Calculated properties

| crystal | system | method | remark | q for E_VBM ≤ E_F ≤ E_CBM in a-In3GaZn2O8 [e] |
|---|---|---|---|---|
| Hf_In defect near the interface between amorphous HfO2 and the amorphous In3GaZn2O8 beneath it | layer: amorphous In3GaZn2O8, distance from interface 2: 0.8 Å, bonded atoms: 6 O | r2SCAN | one site in one model; shallow levels aren't counted | 1 |
| C_O defect near the interface between amorphous Al2O3 and the amorphous In3GaZn2O8 beneath it | in the amorphous In3GaZn2O8, 5.3 Å away from interface 1 | HISS | one site in one model; shallow levels aren't counted; includes a wider rearrangement of the stack | 6 |